| Crystal | Space group | System | Theory | Bader charge of Mg (ground state) [e] |
|---|---|---|---|---|
| 4H-silicon carbide | P6_3mc, #186 | Mg_Si-As_Si complex, 4H polytype, charge -1, on the Si site with 4 C at 1.88 to 1.89 Å, atom: Mg with 4 C at 2.07 to 2.09 Å, part of the defect | r²SCAN | 1.56 |